DFT results

SOGGA gives the (10-11) surface of AgCu2Sn4 in R-3m (7.4 Å film) a mean density of states in a window of roughly ±0.2 eV centred on EF of 0.408 states/eV per atom.
r²SCAN gives a tetragonal NbMo4(100) slab in No. 87 (slab thickness = 10.6 Å) a mean density of states in a window of roughly ±0.2 eV centred on EF of 0.869 states/eV per atom.
r2SCAN+D3(BJ)-ATM predicts that a hexagonal ScV2B6(10-10) slab in No. 191 (slab thickness = 13.6 Å) has a mean density of states in a window of roughly ±0.2 eV centred on EF of 0.269 states/eV per atom.
HSE gives a cubic ZrNbRu2(110) slab in No. 225 (slab thickness = 9.0 Å) (remark: doubtful) a mean density of states in a window of roughly ±0.2 eV centred on EF of 0.399 states/eV per atom.
HSEsol gives a sheet of NbPtS2Se2 in Pm (1 layer) a mean density of states in a window of roughly ±0.2 eV centred on EF of 0.419 states/eV per atom.
LDA gives monoclinic BaInGa2Ge in No. 5 a mean density of states in a window of roughly ±0.2 eV centred on EF of 0.305 states/eV per atom.
SCAN+rVV10 gives a monoclinic Ti3Al7(110) slab in No. 12 (slab thickness = 3.7 Å) a mean density of states in a window of roughly ±0.2 eV centred on EF of 0.677 states/eV per atom.
vdW-DF2 gives a cubic TiFeIrGa(110) slab in No. 216 (slab thickness = 10.5 Å) a mean density of states in a window of roughly ±0.2 eV centred on EF of 0.603 states/eV per atom, a spin polarization around the Fermi energy of -27.79 % and a highest spin magnetic moment among all atomic sites of 1.681 Bohr magnetons.
GGA-PBEsol gives a (010) film of TiRh2 (about 12 Å thick, with Mn for the outermost Ti) a mean density of states in a window of roughly ±0.2 eV centred on EF of 1.146 states/eV per atom, a spin polarization around the Fermi energy of 12.76 % and a highest spin magnetic moment among all atomic sites of 3.696 Bohr magnetons.
r2SCAN+SOC predicts that the (100) surface of LaPdZnGe2 in I-4m2 (4.2 Å film) has a mean density of states in a window of roughly ±0.2 eV centred on EF of 0.320 states/eV per atom.
r2SCAN+rVV10 predicts that tetragonal MnPtCu2 in No. 139 has a mean density of states in a window of roughly ±0.2 eV centred on EF of 0.341 states/eV per atom, an average Fermi velocity of 7.024 10⁵ m/s, a spin polarization around the Fermi energy of -20.62 % and a highest spin magnetic moment among all atomic sites of 4.069 Bohr magnetons.
HSE gives the (100) surface of TiCo4Ge6 in I-42m (9.1 Å film) a mean density of states in a window of roughly ±0.2 eV centred on EF of 0.180 states/eV per atom, a spin polarization around the Fermi energy of -2.36 % and a highest spin magnetic moment among all atomic sites of 1.972 Bohr magnetons.